Calculated properties

At the MACE-MPA-0 (machine-learned potential) level, MoNb₅(010) [Cmmm, no. 65] (13.7 Å thick film) shows a surface energy γ of 2.15 J/m2.
According to DFT (LDA), a neutral Ag antisite on the Ir site in InAgIrMg [F4̄3m, no. 216] (32-atom supercell, referenced to the pure elements) (remark: doubtful: it includes the strain energy of another functional's geometry) has an E_form of -0.04 eV.
According to DFT (PBEsol), the (11-20) surface of CdZn2S3 [R3m] (5.8 Å film) has a computed smallest direct gap of 2.337 eV.
According to hybrid DFT (HSE06), Se substituting for O (site 7 of 7) in Eu2CoS2Te2O14 [P-1] (1 in 28) (remark: doubtful) has a computed widest gap in the density of states around E_F of 1.588 eV.
At the vdW-DF-cx level, In₂Ir₂La(100) [I4/mmm, no. 139] (8.6 Å thick film) shows an average DOS within approximately ±0.2 eV of the Fermi level of 0.659 states/eV per atom.
According to BEEF-vdW, Ni₄GdAs₂(100) [P4₂/mnm, no. 136] (7.2 Å thick film) has a magnetic moment per atom of 1.12 μ_B/atom.
At the DFT (r2SCAN) level, Fe₃Ge(110) [Fm3̄m, no. 225] (6.0 Å thick film) shows an average nearest-neighbor distance of 2.460 Å, a distance between the top and bottom atomic planes of the slab of 4.301 Å and a shortest interatomic distance of 2.397 Å.
At the DFT (PBEsol) level, Ni₂HfSi₂ [P4/nmm, no. 129] shows a formation energy of -0.83 eV per atom.
According to DFT (PBEsol), Zr replacing Hf in MnHf [Fd3̄m, no. 227] (1 in every 12 substituted) (remark: doubtful) has an average DOS within approximately ±0.4 eV of the Fermi level of 1.218 states/eV per atom, a total spin magnetic moment of the cell of 0.045 Bohr magnetons and a maximum site-projected spin moment of 0.542 Bohr magnetons.
At the DFT (PBEsol) level, YPo(101̄0) [Fm3̄m, no. 225] (3.8 Å thick film) shows an average DOS within approximately ±0.2 eV of the Fermi level of 1.076 states/eV per atom.
At the PET-OMAD-S (machine-learned potential) level, a neutral C interstitial defect in Y₆Si₂PTe₃ [C2/m, no. 12] (36-atom supercell, referenced to the pure elements) shows an E_form of 2.21 eV.
At the DFT (PBEsol) level, ZnAg₃Y₄(110) [P4/mmm, no. 123] (5.0 Å thick film) shows a work function φ of 3.33 eV.
According to DFT (PBEsol), Pd₂Pt₃Ba₈ [C2/m, no. 12] has a V/N of 38.1 Å³ per atom.
At the r2SCAN+D4 level, a neutral S monovacancy (site 3 of 3) in GaS [C2/m, no. 12] (supercell of 36 atoms, under sulfur-rich conditions) shows an E_form of 3.15 eV.
According to vdW-DF3-opt1, a sheet of Sn₂NbS₆ has an average DOS within approximately ±0.4 eV of the Fermi level of 0.283 states/eV per atom.
According to DFT (PBEsol), SrLaIr2Ge4 [Amm2] has a formation energy of -0.72 eV per atom.
At the N12 level, a neutral In antisite on the Nb site (site 2 of 4) in InNb₁₅ [Pm3̄m, no. 221] (32-atom supercell) shows an average DOS within approximately ±0.4 eV of the Fermi level of 1.070 states/eV per atom.
At the DFT (r2SCAN) level, Mg replacing Na in double perovskite RuLa₂NaO₆ (1 in every 4 substituted) (remark: not the ground state) shows an a-axis length of 5.601 Å, a cell length b of 5.834 Å, a unit-cell edge length c of 9.750 Å, a mean dopant–neighbour distance over the 6 closest atoms of 2.122 Å and a change in average atomic volume of -2.209 %.
According to DFT (r2SCAN), a neutral Fe antisite on the Ni site in NiPtFe₃Mn₃ [P4mm, no. 99] (32-atom supercell, referenced to the pure elements) (remark: doubtful: the cell may not be fully relaxed) has an E_form of 0.73 eV.
According to r2SCAN0, Nb replacing Si (site 1 of 2) in two-layer pseudowollastonite (CaSiO₃) (1 in every 6 substituted) has a computed E_gap (HOMO-LUMO) of 3.526 eV and a total spin magnetic moment of the cell of 1 Bohr magnetons.
According to PBEsol+DMFT, Ru₂FeSc₃Si₃ [Amm2, no. 38] has a largest persistent d-electron local moment in the paramagnet of 0.384 Bohr magnetons, a largest equal-time local magnetic moment of any d shell of 1.736 Bohr magnetons and an effective mass enhancement of 1.398.
At the DFT (PBEsol) level, Pt₅W [R32, no. 155] shows an a-axis length of 4.793 Å, a unit-cell edge length c of 13.59 Å, a mass per unit volume of 21.35 g cm⁻³, an average nearest-neighbor distance of 2.760 Å and a shortest interatomic distance of 2.753 Å.
According to rVV10, a sheet of Bi₂Sb₂S₃Te₃ [Pm, no. 6] (layer number N = 1) has an electron affinity of 4.86 eV.
At the PET-OMAD-S (machine-learned potential) level, Ir replacing Ge in Co₇Ti₄Ge₆ [Im3̄m, no. 229] (1 in every 12 substituted) shows a substitutional energy of 1.00 eV.
According to DFT (PBEsol), a neutral K monovacancy (4-fold site) in BeK₄As₂ [R3̄m, no. 166] (49-atom supercell, referenced to the pure elements) has an E_form of 1.69 eV.
According to HLE17, the (110) surface of ScZrN2 [P4/mmm] (6.8 Å film) has a work function φ of 3.04 eV.
According to MACE-MPA-0 (machine-learned potential), P replacing Se in Ag₃NO₃Se [R3c, no. 161] (1 in every 4 substituted) has a substitutional energy of -5.16 eV.
According to v2-sregTM, Pb substituting for Nb in NbO [Pm-3m] (1 in 12) has an average DOS within approximately ±0.4 eV of the Fermi level of 0.389 states/eV per atom.
At the hybrid DFT (HSE06) level, the (100) surface of AgGaS2 [Pmn21] (7.8 Å film) shows an ionization potential (IP) of 6.39 eV.
According to HISS, Al₂MoNb [P4mm, no. 99] has a computed band gap E_g of 0.00 eV.
According to DFT (LDA), a sheet of SnGaBiTe [R3m, no. 160] (layer number N = 1) has a cleaving energy of 0.29 J/m2.
According to DFT (PBEsol), YMg₅(101̄0) [R32, no. 155] (9.6 Å thick film) has an average DOS within approximately ±0.2 eV of the Fermi level of 0.801 states/eV per atom.